Crystal	Space group	System	Method	Remark	Result
LaYAgAl	F-43m	neutral point defect V_La, 32 atoms/cell	PBEsol	-	DOS within ~0.4 eV of EF 0.917 states/eV per atom
MnTe2 (001) surface	Pa-3	6.3 Å thin film	PBEsol	-	⟨dNN⟩ 2.569 Å; film thickness t from the outermost nuclear positions 5.260 Å; shortest interatomic distance 2.557 Å
CaMg5La2 (100) surface	I4/mmm	12.4 Å thin film	r2SCAN	-	calculated band-gap energy 0.0 eV
KSr2InBr6	R3	point defect Te_Br (site 1 of 2), substituted fraction x = 1/18	r2SCAN	-	substitution energy E_sub 2.4 eV
Mo3SnS6Se2	P3m1	neutral Se-on-Mo antisite (site 1 of 3), 36-atom cell, from the pure elements	r2SCAN+rVV10	-	E_f 5.3 eV
Gd2Si2O7	P21/c	-	PBEsol	-	total magnetic moment per atom 1.3 μB per atom
HfZrTaTe4Se2	Cm	-	rVV10	-	atomic volume 29 Å^3/atom
Ga5Al3P5As3	Pm	neutral Ga-on-As antisite (site 1 of 3), 32-atom cell	PBEsol	doubtful	net spin magnetisation per cell 0.239 Bohr magnetons; maximum spin magnetic moment on a single atom 0.029 Bohr magnetons
NbVSb4	Cm	-	vdW-DF2	-	calculated band-gap energy 0.0 eV
PdZn3 (100) surface	I4/mmm	3.7 Å thin film	optB88-vdW	doubtful: it includes the strain energy of another functional's geometry	γ_surf 1.2 J m⁻²
Ba3Au2In7	C2/m	neutral point defect B_i, 36-atom host supercell, chemical potentials taken from the elemental phases	HSE06	doubtful: it includes the strain energy of another functional's geometry	E_f 2.7 eV
HfZrC	P3m1	point defect N_C, substituted fraction x = 1/9	LDA	-	DOS within ~0.4 eV of EF 0.813 states/eV per atom